DFT results

| formula | space group | system | theory | remark | result |
|---|---|---|---|---|---|
| Ta3Ni2Ga | #63 | - | r²SCAN | - | volume per atom 14.7 Å^3/atom |
| HfMoO5 | #62 | - | r²SCAN | - | calculated smallest valence-to-conduction band separation at the same k-point 2.94 eV |
| Mg19C3N7S2I | #194 | - | r²SCAN | - | ΔHf -0.68 eV/atom |
| KTi2F7 | #139 | - | r²SCAN | - | bulk modulus B 53 GPa |
| Pb2ScOsO6 | #46 | - | r²SCAN | - | largest local moment 0.79 μB; μ_0M_s 0.00 T; magnitude of the spin polarization at the Fermi level 0.00 % |
| CsAgI2 | #15 | - | HSE06 | - | calculated E_gap 3.55 eV |
| GaCrMoTe4 | #156 | - | r²SCAN+rVV10 | the magnetic order is undecided | net magnetic moment μ 0.45 Bohr magnetons per atom |
| SiS2 | P21/c | no spin | r²SCAN+rVV10 | - | calculated smallest valence-to-conduction band separation at the same k-point 3.57 eV |
| ThFeSi | #129 | - | r²SCAN | - | largest local moment 1.05 μB; μ_0M_s 0.00 T; magnitude of the spin polarization at the Fermi level 0.00 %; energy change from FM to the most stable non-FM ordering -16 meV per magnetic atom |
| ZrMo2N4 | #57 | - | r²SCAN | - | calculated E_gap 0.72 eV |
| SnV2O5 | #15 | - | r²SCAN+U+rVV10 | - | mass density 5.61 g/cc; energy above the convex hull of competing phases 30 meV per atom |
| InSbO4 | #18 | no spin | r²SCAN | - | ΔHf -1.69 eV/atom |